compound  space group  case  functional  remark  theoretical E_gap [eV]
C2N2Te2  P2_12_12_1, no. 19  -  LDA  -  2.07
CsGeBi  P6_3mc, no. 186  -  GAM  doubtful: the gap is so narrow that the bands may be crossed or inverted  0.04
LiFe3C  Pm-3m  -  PBEsol+DMFT  -  0.00
TiSi3NbC5  P3m1, no. 156  -  optB88-vdW  -  0.00
Mo4SnSTe9  Cm  -  rVV10  -  0.00
ordered SnSe0.5Te0.5  Pmn2_1, no. 31  uniaxial ε_[100] = +2.4%, ε⊥ = 0  r2SCANh  -  1.24
CaSn4Se5  R-3m, no. 166  shear strain of +1.2% between the [0001] and [11-20] directions  r2SCAN  doubtful: the gap is so narrow that the bands may be crossed or inverted  0.13
bismuth phosphide (BiP)  Pnma, no. 62  at 0.5 GPa  HSE06  -  0.00